DFT results

Sr2LaTa3O11 (space group #71) | r2SCAN (remark: has imaginary modes) | lowest phonon frequency ω_min (imaginary shown as negative) -104 cm-1 | phonon cutoff frequency 920 cm-1
SrMn(SO4)2 (space group #148) | r2SCAN+U | one-dimensional rms displacement of Sr atoms at 0 K 0.046 Å | one-dimensional rms displacement of Mn atoms at 0 K 0.046 Å | one-dimensional rms displacement of S atoms at 0 K 0.042 Å | one-dimensional rms displacement of O atoms at 0 K 0.062 Å
Na2MgSn (space group P63/mmc) | r2SCAN | phonon cutoff frequency 256 cm-1 | ω_LO,max at Γ 254 cm-1 | mean phonon frequency 138 cm-1 | Debye characteristic temperature from the first moment of the phonon spectrum 265 K | widest phononic band gap 47 cm-1 | ZPVE 25.7 meV/atom
SrNiPuO6 (space group #15) | r2SCAN+U | mean on-site force constant Φ_ii of Sr 98 N/m | mean on-site force constant Φ_ii of Ni 331 N/m | mean on-site force constant Φ_ii of Pu 754 N/m | mean on-site force constant Φ_ii of O 176 N/m
tetragonal thallium indium diselenide | r2SCAN + SOC (remark: The undoped crystal's own electrons and holes change the coefficient by 10 μV/K or more up to 10¹⁸ per cm³ at 900 K, and the second set's often at heavier doping and lower temperature too. Those values hang on the gap, and on giving electrons and holes the same relaxation time. r2SCAN usually makes a gap too narrow. HSE06 gives these bands a gap of 0.89 eV) | ratio of electrical conductivity to relaxation time at 600 K without doping 0.0028 ×10¹⁸ per Ω m s | ratio of electrical conductivity to relaxation time at 900 K without doping 0.054 ×10¹⁸ per Ω m s
Na3MoO3N (space group Pmn21) | r2SCAN | E_f -1.72 eV atom⁻¹
MgTiTeO6 (space group #163), evaluated at temperature T = 300 K | r2SCAN | phonon frequency below which 50% of the heat is carried for a grain size of 100 nm 92 cm-1 | phonon frequency below which 90% of the heat is carried for a grain size of 100 nm 262 cm-1
SrSnS3 (space group #62) | r2SCAN | low-frequency dielectric constant 17.0
YBO3 (space group Cmcm), electrons | HSE06 + SOC | maximum S²σ/τ at 300 K 11 ×10¹⁰ W/(m K² s) | maximum S²σ/τ at 600 K 25 ×10¹⁰ W/(m K² s) | maximum S²σ/τ at 900 K 38 ×10¹⁰ W/(m K² s)
HgZn3Te4 (space group Pmn21), at 300 K | r2SCAN+rVV10 | phonon thermal conductivity 2.4 W/(m K) | lattice thermal conductivity κ_pure of isotopically pure material 2.4 W/(m K) | lattice thermal conductivity including grain-boundary scattering (100 nm grains) 1.4 W/(m K) | thermal diffusivity α (lattice only) 1.8 mm²/s | constant-volume volumetric heat capacity ρc_v 1.36 MJ/(m³ K) | heat-capacity-weighted anharmonic linewidth (% of frequency) 1.6
GaAsO4 (space group C2221) | r2SCAN (remark: signs depend on the cell's orientation) | Pockels tensor component r63 (electronic part) 0.16 pm/V | Pockels tensor component r52 (electronic part) 0.16 pm/V | Pockels tensor component r41 (electronic part) 0.16 pm/V
Ag5F8 (space group #12) | r2SCAN (remark: has imaginary modes; may be too low, without LO-TO splitting) | phonon cutoff frequency 503 cm-1